Calculated properties

SevenNet-0 (machine-learned potential) predicts that C8 Hf1 Si3 W4 (P3m1) (+3% biaxial strain in the (0001) plane, other dimensions held) has an E(ε) − E(0) of 26.96 meV/atom and an avg. in-plane stress (+ = tension) of 10.94 GPa.
MACE-MPA-0 (machine-learned potential) predicts that CdSnAsSb (Cc) (+2% uniaxial strain along [001]) has an E(ε) − E(0) of 1.383 meV/atom and a uniaxial stress (tension positive) of 0.690 GPa.
HSEsol+SOC predicts that Mo3W3Si2 (R32) (-1% biaxial strain in the (0001) plane) has an E(ε) − E(0) of 4.641 meV/atom and an avg. in-plane stress (+ = tension) of -5.275 GPa.
r2SCAN+D3(BJ) predicts that C4H9N (P21/c) (+2.25% shear strain between [100] and [010]) has an E(ε) − E(0) of 0.112 meV/atom and a shear stress τ of 0.131 GPa.